Calculated properties

According to HSE, HgCd3S3Te [No. 156] (same cell size and shape as HgZn3S3Te) has a theoretical Eg^dir of 0.346 eV.

According to MACE-MPA-0 (machine-learned potential), CoPtNi3Al5 [No. 107] has a transverse elastic wave velocity in the polycrystal of 2.926 km s⁻¹ and a Debye temperature from elastic constants of 422.0 K.

According to vdW-DF-cx, CoPtPd2Si5 [No. 156] (remark: doubtful: it includes the strain energy of another functional's geometry) has an enthalpy of formation of -0.28 eV/atom.

At the MACE-MPA-0 (machine-learned potential) level, Cu2HgGa2S5 [No. 8] shows a softest optical mode frequency at q = 0 (negative if unstable) of 31.02 1/cm.

At the r²SCAN level, Cu2CdSiS2Se2 [C2] shows a hole conductivity effective mass (directional harmonic mean) of 0.457 m₀.

According to r²SCAN+rVV10, Y2Ag2In3 [No. 12] has a D(E) averaged from about 0.2 eV below to about 0.2 eV above EF of 0.399 states/eV per atom.

At the SevenNet-l3i5 (machine-learned potential) level, ScHfNi4Al2 [No. 187] (remark: without LO-TO splitting) shows a top zone-centre optical mode of 327 1/cm.

According to GGA-PBEsol, CoPdAs [P4/nmm] has an enthalpy of formation of -0.40 eV/atom.

According to HSE, Au5NiP [No. 123] has a D(E) averaged from about 0.2 eV below to about 0.2 eV above EF of 0.391 states/eV per atom.

At the r²SCAN level, Zr2W2N3 [No. 12] shows a V/N of 12.4 Å³/atom.

At the r²SCAN level, Ti [Pm-3n] shows a mass per unit volume of 4.478 g/cm³, a mean distance to the closest neighbouring atom of 2.686 Å, a unit-cell edge length a of 5.217 Å and a mean distance between the Ti site and its first-shell neighbors of 3.006 Å. In the lab, Ti (hex, P63/mmc) shows a density of 4.51 g/cm³.

At the GGA-PBEsol level, VNi [P4/mmm] shows a V/N of 11.4 Å³/atom.

At the GGA-PBEsol level, HgPbSe [P4/nmm] shows a V/N of 27.5 Å³/atom.

At the r²SCAN level, Ag2CdSiSe3Te [Cm] (at 0.5 GPa) shows an effective mass of electrons of 0.11 m₀.

At the r²SCAN level, TaMoCo6 [P-6m2] shows an enthalpy of formation of 0.03 eV/atom.

At the GGA-PBEsol level, TiFe4Zn [No. 216] (remark: doubtful) shows a unit-cell edge length a of 6.586 Å, a mass per unit volume of 7.826 g/cm³, a mean distance to the closest neighbouring atom of 2.452 Å, a shortest Fe–neighbor distance in the first coordination shell of 2.313 Å and a longest center-to-vertex distance in the Fe coordination polyhedron of 2.344 Å.